[PBE0-D3(BJ)//ωB97X-D3(BJ)] electron-impact dissociative attachment of LaOBr gas forming LaBr and O⁻ (remark: not checked against measurements; a ground state's spin is unsure): thermochemical threshold at 0 K = 6.15 eV
[DFT-HSE06] V_O with 2 added H near the a-Al2O3/a-InGaZnO4 interface, within non-crystalline Al2O3, 2.0 Å from interface no. 1 (remark: one site in one model; a lower structure may be missing; the passivant doesn't stay bonded at the defect; includes a wider rearrangement of the stack; an unsure charge correction; its depth differs with its charge; not checked against measurements): ΔE_pass relative to H2 molecules, EF at mid-gap of a-InGaZnO4 (negative = exothermic) = -3.18 eV
[DD-PBE0 on HSE06 geometries] diamond cubic Si (Fd-3m), Se on Si's site next to a vacancy of Si, charge 0, spin 1, about C3v symmetry, nucleus: Se with 3 Si at 2.43 Å, part of the defect, 3.71 Å from the atom with the most spin (remark: the ground state is unsure; the isotropic part lacks core polarization): selenium-77 isotropic hfcc = -24.6 MHz, ⁷⁷Se anisotropic HFCC A_dip (A∥ = A_iso + 2A_dip) = 0.32 MHz
[DFT-HSE06] alpha-quartz silica, O_i center, charge +1, spin 1/2, about C1 symmetry, nucleus: Si with 4 O at 1.57 to 1.78 Å, 1.78 Å from the atom with the most spin (remark: the isotropic part lacks core polarization): ²⁹Si HFC Axx (principal value of smallest magnitude) = 10.3 MHz, intermediate-magnitude principal value of the ²⁹Si hyperfine tensor = 12.3 MHz, ²⁹Si A-tensor eigenvalue of greatest magnitude = 12.7 MHz
[LAK on r2SCAN geometries] amorphous InGaZnO_x (In/Ga/Zn molar ratio 1/2/1), O atom (bonded to 1 In and 2 Ga; 2.83 Å from the defect) at an O vacancy (charge 0; the missing O was bonded to 2 Ga and 1 Zn; nearest metals Zn at 1.6 Å, Ga at 1.6 Å, Ga at 1.6 Å, Ga at 3.1 Å and Ga at 3.3 Å) (remark: such values missed their lab check; a learned potential made the glass): oxygen-17 quadrupolar coupling C_Q = 5.04 MHz
[LAK on r2SCAN geometries] amorphous indium gallium oxide with an atomic In:Ga ratio of 1:5, O atom (bonded to 1 In and 2 Ga; 3.37 Å from the defect) at an O vacancy (charge 0; the missing O was bonded to 4 Ga; nearest metals Ga at 1.3 Å, Ga at 1.6 Å, Ga at 2.3 Å, Ga at 2.3 Å and Ga at 3.4 Å) (remark: such values missed their lab check; a learned potential made the glass): oxygen-17 quadrupolar coupling C_Q = 6.68 MHz
[ωB97M-V//ωB97X-D3(BJ)] gaseous Te(NMe2)2, name: bis(dimethylamido)tellurium: Te 5p component of the MO emptied upon vertical ionization = 95 %, √⟨r²⟩ of the orbital emptied upon vertical ionization = 1.7 Å
[DFT-r2SCAN] undercoordinated Si atom with three O neighbours near the interface in model 2 of SiO2 on Si(001), 2.6 Å into the amorphous SiO2 from interface 1, total charge 0, reaction: Si-H + H2O → Si-OH + H2 (remark: one path at one site in one model; not checked against measurements): ETS − EIS = 1.80 eV
[r2SCAN+rVV10] ferroelectric Pca2_1 Hf0.5Zr0.5O2(001) film sandwiched between N-terminated TaN(111) electrodes under short-circuit conditions, 8 cation planes thick, ordered alloy, rock-salt TaN strained to fit the film, abrupt single-domain model, polarization counted from cubic fluorite, polarity named as it started, at the interface that the polarization points toward (remark: not checked against measurements; the film didn't stay uniform, so its phase and any polarization are only the starting ones; an electrode reconstructed; the film reconstructed here): areal density of Zr(film)–N(electrode) contacts = 8.8 per nm², minimum d(Zr–N) across the interface (film Zr, electrode N) = 2.11 Å, mean contact distance between the film's zirconium and the electrode's nitrogen atoms = 2.48 Å, areal density of O(film)–Ta(electrode) contacts = 2.5 per nm², minimum d(O–Ta) across the interface (film O, electrode Ta) = 2.11 Å, mean contact distance between the film's oxygen and the electrode's tantalum atoms = 2.11 Å
[ωB97M-V//ωB97X-D3(BJ)] HfH2Cl⁻ + Cl dissociation channel of electron attachment to an isolated HfH2Cl2 molecule (remark: not checked against measurements; spin-contaminated): thermochemical threshold at 0 K = 4.75 eV
[rev-vdW-DF2//r2SCAN+rVV10] clean (100)-oriented TiN surface, MoO2Cl2 adsorbed on a full inhibitor layer of 1-hexyne (bound by BuCCH → C6H9* + ½ H2; 5.6 per nm²), less one molecule per cell,, 1.78 nm² periodic slab model (remark: not checked against measurements; it binds more strongly between the inhibitors): molecular ΔE_ads (negative for binding) = -0.55 eV
[B2GP-PLYP-D3(BJ)//ωB97X-D3(BJ)] gas-phase ion-pair formation e⁻ + Zn(OH)(hfac) → Zn(OH)⁺ + hfac⁻ + e⁻, hfac: hexafluoroacetylacetonato (remark: not checked against measurements): thermochemical threshold at 0 K = 8.93 eV